V2MoPt (P4/mmm) was studied in r2SCAN, where its vanadium site moment equals 1.08 μ_B, its molybdenum site moment equals -0.63 μ_B and its platinum site moment equals 0.15 μ_B.